First-principles data

According to r²SCAN, LaSc$_2$Ga$_4$ in Immm has a resistivity times mean free path along worst axis of 37.6 ×10⁻¹⁶ Ω m².